DFT (LDA) run on rock-salt lanthanum monoselenide, Se-site P (PSe), 1/16 substitution finished: near-Fermi-level density of states (DOS, window half-width ≈ 0.4 eV) = 0.564 states/eV per atom
DFT-PBEsol run on AgY (Pm-3m), neutral Ag vacancy, 32-atom cell finished: near-Fermi-level density of states (DOS, window half-width ≈ 0.4 eV) = 0.864 states/eV per atom
DFT-PBEsol run on normal spinel nickel aluminate, Ni-site Sb (SbNi), 1/4 substitution finished: near-Fermi-level density of states (DOS, window half-width ≈ 0.4 eV) = 0.311 states/eV per atom, DOS spin polarization near EF = -98.61 %, net spin magnetisation per cell = 5 Bohr magnetons, highest spin magnetic moment among all atomic sites = 1.383 Bohr magnetons
MS2 run on CaMnCoP2 (calcium manganese cobalt phosphide) (I-4m2), neutral missing Mn atom (VMn), 25-atom simulation cell finished: near-Fermi-level density of states (DOS, window half-width ≈ 0.4 eV) = 0.481 states/eV per atom
SCAN run on cubic copper diselenide finished: near-Fermi-level density of states (DOS, window half-width ≈ 0.4 eV) = 0.565 states/eV per atom
vdW-DF-cx run on ZrTi2N3 (zirconium titanium nitride) (P-3m1), Ti-site Sn (SnTi), 1/8 substitution finished: near-Fermi-level density of states (DOS, window half-width ≈ 0.4 eV) = 0.418 states/eV per atom
DFT (r2SCAN) run on TiWV2Ge8 (titanium tungsten vanadium germanide) (C222) finished: near-Fermi-level density of states (DOS, window half-width ≈ 0.4 eV) = 0.500 states/eV per atom, energy of mixing ΔE_mix (reference states: TiVGe4 and WVGe4, both in space group F222) = 8.079 meV per atom
DFT-PBEsol run on Nb4S4TeSe3, freestanding sheet finished: near-Fermi-level density of states (DOS, window half-width ≈ 0.4 eV) = 0.679 states/eV per atom, E_mix (reference: NbSSe and NbSTe sheets of the same type) = 3.182 meV per atom
TPSS run on Ti5NbRu6 (I4/mmm) finished: near-Fermi-level density of states (DOS, window half-width ≈ 0.4 eV) = 0.480 states/eV per atom
DFT-PBE run on intermetallic TiNb2Co9 (Cmmm) finished: near-Fermi-level density of states (DOS, window half-width ≈ 0.4 eV) = 1.114 states/eV per atom, DOS spin polarization near EF = -30.96 %, highest spin magnetic moment among all atomic sites = 0.675 Bohr magnetons
DFT-PBEsol run on Ta3Nb2C5 (Immm) (remark: doubtful) finished: near-Fermi-level density of states (DOS, window half-width ≈ 0.4 eV) = 0.325 states/eV per atom
RPBE run on intermetallic GaAl (R-3m), Ga-site Sn (SnGa), with 12.5% tin (remark: doubtful: the k-mesh, or the interpolation on it, may be too coarse) finished: near-Fermi-level density of states (DOS, window half-width ≈ 0.4 eV) = 0.410 states/eV per atom